Calculated properties

hexagonal yttrium disilicide (10-11)/orthorhombic Ag5SbS4(010) was studied in r2SCAN+rVV10, where its minimum interfacial distance equals 2.15 Å and its interface dipole barrier equals -1.05 eV.
Within r2SCAN+rVV10, rhombohedral Bi3Se4(0001)/tetragonal Sr3Ti2O7(001) is found to have a minimum interfacial distance of 3.22 Å and an interface dipole barrier of 0.943 eV.
Within r2SCAN+rVV10, Im-3m Ta(110) on I41/a BaMoO4(001), fit 2 is found to have a minimum interfacial distance of 1.94 Å and an interface dipole barrier of 1.93 eV.
Within r2SCAN+rVV10, R-3m Bi(0001) on Fm-3m CaS(100) is found to have a minimum interfacial distance of 3.38 Å and an interface dipole barrier of 0.391 eV.
Within r2SCAN+rVV10, cubic zirconium dodecaboride (110)/cubic magnesium oxide (100) is found to have a minimum interfacial distance of 1.52 Å and an interface dipole barrier of 3.37 eV.
hexagonal magnesium(0001)/hexagonal lithium peroxide (0001) was studied in r2SCAN+rVV10, where its minimum interfacial distance equals 1.89 Å and its interface dipole barrier equals 1.59 eV.
tetragonal platinum manganese (110)/tetragonal CdZnTe2(100) [zincblende (110)] was studied in r2SCAN+rVV10, where its minimum interfacial distance equals 2.41 Å and its interface dipole barrier equals 0.477 eV.
Within r2SCAN+rVV10, orthorhombic chromium monoboride (111)/trigonal praseodymium oxysulfide (01-11) is found to have a minimum interfacial distance of 1.97 Å and an interface dipole barrier of 1.75 eV.